Simulation summary

VI2·2H2O (space group P-1) was studied in r2SCAN+U+rVV10, where its m*_DOS (electrons) equals 5.6 m₀, its conduction-band effective DOS at 300 K equals 3.4e+20 cm^-3, its splitting between the lowest CB and the next like-spin CB equals 0.64 eV, its m_h* equals 6.2 m₀, its density of states effective mass of holes equals 5.5 m₀ and its N_V (300 K) equals 3.2e+20 cm^-3.
Within r²SCAN, CaZn(AsO₄)F (space group C2/c, #15) is found to have a m*_DOS (electrons) of 0.43 m₀, a conduction-band effective DOS at 300 K of 7e+18 cm^-3, a ΔE to next CB of 1.83 eV, a m_h* of 3.4 m₀, a density of states effective mass of holes of 6.4 m₀ and a N_V (300 K) of 4.1e+20 cm^-3.
Within r2SCAN+rVV10, C13H13N5O (space group P-1) is found to have a m*_DOS (electrons) of 5.2 m₀, a conduction-band effective DOS at 300 K of 3e+20 cm^-3, a ΔE to next CB of 0.08 eV, a m_h* of 8.2 m₀, a density of states effective mass of holes of 8.5 m₀ and a N_V (300 K) of 6.2e+20 cm^-3.
Within r2SCAN+rVV10, BiCu2GaSe4 (space group I-42m) is found to have a m*_DOS (electrons) of 0.65 m₀, a conduction-band effective DOS at 300 K of 1.3e+19 cm^-3, a ΔE to next CB of 0.79 eV, a m_h* of 0.91 m₀, a density of states effective mass of holes of 2.8 m₀ and a N_V (300 K) of 1.2e+20 cm^-3.
NaTl₂MnCl₆ (space group I4/m, #87) was studied in r2SCAN+U+rVV10, where its m*_DOS (electrons) equals 3.2 m₀, its conduction-band effective DOS at 300 K equals 1.4e+20 cm^-3, its splitting between the lowest CB and the next like-spin CB equals 3.46 eV, its spin splitting between the conduction band edges equals 2.46 eV, its m_h* equals 2.7 m₀ and its density of states effective mass of holes equals 2.2 m₀.
Ag₄(SO₄)Te (space group P2₁3, #198) was studied in r²SCAN, where its m*_DOS (electrons) equals 0.35 m₀, its conduction-band effective DOS at 300 K equals 5.2e+18 cm^-3, its ΔE to next CB equals 1.53 eV, its m_h* equals 5.2 m₀, its density of states effective mass of holes equals 14 m₀ and its N_V (300 K) equals 1.4e+21 cm^-3.
CuNbF6 (space group R-3) was studied in r²SCAN, where its m*_DOS (electrons) equals 18 m₀, its conduction-band effective DOS at 300 K equals 1.9e+21 cm^-3, its ΔE to next CB equals 0.01 eV, its m_h* equals 4.7 m₀, its density of states effective mass of holes equals 24 m₀ and its N_V (300 K) equals 2.9e+21 cm^-3.
Within r2SCAN+U, Cu₂NiF₉ (space group C2, #5) is found to have a m*_DOS (electrons) of 7.7 m₀, a conduction-band effective DOS at 300 K of 5.4e+20 cm^-3, a splitting between the lowest CB and the next like-spin CB of 0.02 eV, a m_h* of 2.0 m₀, a density of states effective mass of holes of 5.7 m₀ and a N_V (300 K) of 3.4e+20 cm^-3.